Q: What does DFT-PBEsol give for MgBi$_{2}$F$_{8}$ (space group C2/m, No. 12)?
A: The hole eff. mass (directional harmonic avg.) is 1.929 m₀, the G$_{H}$ is 27.77 GPa, the Young's modulus (Voigt–Reuss–Hill average) is 73.29 GPa, the polycrystalline Poisson's ratio ν (Hill average) is 0.320 and the aggregate compressional wave velocity V$_{P}$ is 4.077 km/s.

Q: What does r2SCAN+D3(BJ) give for ZnPSe$_{2}$S (space group P$\bar{1}$, No. 2) (remark: doubtful)?
A: The hole eff. mass (directional harmonic avg.) is 0.661 m₀.

Task: estimate the DFT (r2SCAN) result for LaBiO$_{2}$Se (space group I4mm, No. 107).
Answer: hole eff. mass (directional harmonic avg.) 1.103 m₀

Q: What does DFT-PBEsol give for YBiO$_{4}$ (space group C2/c, No. 15)?
A: The hole eff. mass (directional harmonic avg.) is 2.774 m₀, the G$_{H}$ is 58.90 GPa, the Young's modulus (Voigt–Reuss–Hill average) is 154.4 GPa, the polycrystalline Poisson's ratio ν (Hill average) is 0.311 and the aggregate compressional wave velocity V$_{P}$ is 5.290 km/s.

Task: estimate the HLE16 result for LiBSiS$_{4}$ (space group I$\bar{4}$, No. 82).
Answer: hole eff. mass (directional harmonic avg.) 0.863 m₀

Task: estimate the AM05 result for PbMgSnSe$_{3}$ (space group Imm2, No. 44) (remark: doubtful).
Answer: hole eff. mass (directional harmonic avg.) 0.187 m₀

Q: What does hybrid DFT (HSE06) give for K$_{6}$Au$_{2}$IBr$_{3}$ (space group C2, No. 5) (remark: doubtful)?
A: The hole eff. mass (directional harmonic avg.) is 2.679 m₀.

Task: estimate the SOGGA11 result for K$_{4}$Be$_{4}$AsP$_{3}$ (space group Imm2, No. 44).
Answer: hole eff. mass (directional harmonic avg.) 0.392 m₀

Task: estimate the TASK result for GaAlAsSb (space group P3m1, No. 156).
Answer: hole eff. mass (directional harmonic avg.) 0.197 m₀

Task: estimate the PBEsol+D3(BJ) result for BaBi$_{2}$O$_{6}$ (space group P$\bar{3}$1m, No. 162) (remark: doubtful).
Answer: hole eff. mass (directional harmonic avg.) 2.925 m₀

Q: What does vdW-DF-cx give for CsPN$_{2}$ (space group Fd$\bar{3}$m, No. 227) (remark: doubtful)?
A: The hole eff. mass (directional harmonic avg.) is 0.663 m₀.

Task: estimate the DFT-PBEsol result for Ca$_{2}$Bi$_{2}$O$_{7}$ (space group C2/m, No. 12) (remark: doubtful).
Answer: hole eff. mass (directional harmonic avg.) 2.610 m₀

Q: What does DFT (r2SCAN) give for NaScAg$_{2}$Cl$_{6}$ (space group R3, No. 146) (remark: doubtful)?
A: The hole eff. mass (directional harmonic avg.) is 2.975 m₀.

Task: estimate the TASK result for Na$_{2}$InAlSe$_{4}$ (space group I$\bar{4}$, No. 82).
Answer: hole eff. mass (directional harmonic avg.) 0.853 m₀

Task: estimate the rVV10 result for BiSc$_{3}$Se$_{6}$ (space group Pm, No. 6) (remark: doubtful).
Answer: hole eff. mass (directional harmonic avg.) 1.129 m₀

Task: estimate the MS-PBEl result for LiIrSSe (space group R3m, No. 160).
Answer: hole eff. mass (directional harmonic avg.) 1.047 m₀